At the hybrid DFT (HSE06) level, Cu on a lattice site (CuSi) in diamond cubic silicon (Fd-3m, #227) (charge 0, spin 1/2, about Cs symmetry, nucleus: Si with 3 Si at 2.34 to 2.37 Å and 1 Cu at 2.37 Å, with the most spin, mean of 2 alike) (remark: not the lowest state that a search found; not HSE06's ground state; may be spin-contaminated; sensitive to the k-mesh) shows a local spin population from Voronoi analysis of 0.211 electrons, a s contribution to the site's PAW-sphere spin magnetisation of 0.014 electrons, a PAW-sphere p spin population of the atom of 0.084 electrons and an atomic d spin population ρ_d (PAW sphere) of 0.001 electrons.

According to PBEsol on HSE06 geometries, Hf-site La (LaHf) in baddeleyite-type hafnium oxide (charge +2, spin 3/2, about C1 symmetry, nucleus: Hf with 7 O at 2.00 to 2.31 Å, 6.61 Å from the atom with the most spin) (remark: a lower, rearranged state exists) has a local spin population from Voronoi analysis of -0.009 electrons.

At the hybrid DFT (HSE06) level, an interstitial H atom complexed with Si-site Ge (H_i–Ge_Si) in 4H-silicon carbide (4H polytype, charge 0, spin 1/2, on the quasi-cubic site of Si, about Cs symmetry, nucleus: Si with 4 C at 1.88 to 1.89 Å, 3.95 Å from the atom with the most spin) (remark: this charge is never the stable one) shows a local spin population from Voronoi analysis of 0.018 electrons, a s contribution to the site's PAW-sphere spin magnetisation of 0.003 electrons, a PAW-sphere p spin population of the atom of 0.010 electrons and an atomic d spin population ρ_d (PAW sphere) of 0.001 electrons.

At the hybrid DFT (HSE06) level, an interstitial N atom (N_i) in IGZO (P2/m, #10) (Ga and Zn ordered in rows, charge +2, spin 1/2, about Cs symmetry, nucleus: Ga with 5 O at 1.83 to 2.09 Å, 2.47 Å from the atom with the most spin) shows a local spin population from Voronoi analysis of -0.001 electrons, a s contribution to the site's PAW-sphere spin magnetisation of -0.001 electrons, a PAW-sphere p spin population of the atom of -0.001 electrons and an atomic d spin population ρ_d (PAW sphere) of 0.001 electrons.

According to hybrid DFT (HSE06), a Ge vacancy (VGe) in zinc-blende GeSi (an ordered alloy, charge -2, spin 1, about D2d symmetry, nucleus: Si with 4 Ge at 2.40 to 2.41 Å, 4.19 Å from the atom with the most spin, mean of 8 alike) (remark: a lower, rearranged state exists; the state is in doubt) has a local spin population from Voronoi analysis of 0.018 electrons, a s contribution to the site's PAW-sphere spin magnetisation of 0.001 electrons and a PAW-sphere p spin population of the atom of 0.007 electrons.

At the DD-PBE0 on HSE06 geometries level, C on Si's site next to a vacancy of Si in beta-Si3N4 (P63/m) (charge 0, spin 1, about C1 symmetry, nucleus: Si with 4 N at 1.72 to 1.74 Å, 1.72 Å from the atom with the most spin) (remark: the ground state is unsure) shows a local spin population from Voronoi analysis of 0.003 electrons.

At the DD-PBE0 on HSE06 geometries level, an interstitial H atom complexed with Si-site B (H_i–B_Si) in sinoite (disilicon dinitride oxide) (charge +1, spin 1/2, about C1 symmetry, nucleus: Si with 1 O at 1.61 Å and 3 N at 1.70 to 1.82 Å, 1.82 Å from the atom with the most spin) shows a local spin population from Voronoi analysis of -0.003 electrons.

At the DD-PBE0 on HSE06 geometries level, O-site F (FO) in monoclinic zirconia (P21/c, #14) (charge 0, spin 1/2, on the O site with 3 Zr at a mean 2.09 Å, about C1 symmetry, nucleus: Zr with 6 O at 2.09 to 2.29 Å and 1 F at 2.22 Å, with the most spin) shows a local spin population from Voronoi analysis of 0.323 electrons.